According to PBEsol ΔSCF on r2SCAN+rVV10 geometries, a C atom (bonded to 3 H and Al; C-Al 1.96 Å) of intact adsorbed AlMe3 on clean monoclinic HfO₂(-111) surface (surface coverage 0.76 nm⁻²) (remark: not checked against measurements) has a C 1s photoelectron binding-energy shift ΔE_b, taking C bonded to 3 H and Al in gaseous (CH3)3Al as zero of -1.44 eV.

According to RPBE ΔSCF on r2SCAN+rVV10 geometries, a C atom (bonded to 3 H and C) of intact adsorbed Pt(MeCp)Me3 on clean Ru(0001) surface (surface coverage 0.99 nm⁻²) (remark: not checked against measurements; partly dissociated, with a bond stretched by over 18%; at best metastable, as a reacted form is lower) has a core-level C 1s binding-energy shift (relative to C bonded to 3 H and C in gaseous Pt(MeCp)Me3, after adding the adsorbate-free surface's work function) of -1.22 eV.

At the r2SCAN ΔSCF on HSE06 geometries level, a C atom (bonded to 3 Si at 1.78 to 1.79 Å; 3.4 Å from the defect's centre; 1.2 Å into the 4H-SiC from the interface) at interstitial C (charge -1; spin moment 1 μB; 1.2 Å into the amorphous SiO2 from the interface) in a stack of 4H-SiC(1-100) with an overlayer of SiO₂ (remark: atoms' shifts narrowly missed their lab check; one small model of the interface; the mean of any spin-split line) shows a C 1s core-level shift relative to the same atom in the defect-free structure of -3.82 eV.

According to PBEsol ΔSCF on r2SCAN+rVV10 geometries, a C atom (in C5HF6O2; bonded to 3 F and C; one of 2 alike) of reacted hexafluoroacetylacetone (enol) (split into C5HF6O2 (on Zr) and H (on O)) on OH-terminated m-ZrO₂(-111) (4.5 bridging OH nm⁻²) (surface coverage 0.75 nm⁻²) (remark: not checked against measurements; other products may be lower) has a ΔBE(C 1s) relative to the C bonded to 3 F and C in gaseous hfacH, average of 2 such atoms of -1.52 eV.